First-principles data

With HSE06, we obtain for an antimony substitutional on hafnium (Sb_{Hf}) in ordered Hf0.5Zr0.5O2 (#7) (polar orthorhombic phase, Hf and Zr in alternate (001) planes, charge 0, spin 1/2, about C1 symmetry, nucleus: Sb with 6 O at 2.02 to 2.33 Å, part of the defect and with the most spin) (remark: this charge is never the stable one; the isotropic part lacks core polarization) a ¹²¹Sb principal hyperfine coupling constant of smallest magnitude of 15923 MHz, a ¹²¹Sb HFC tensor principal value (intermediate in magnitude) of 15929 MHz and a ¹²¹Sb HFC tensor principal component (largest in magnitude) of 16184 MHz.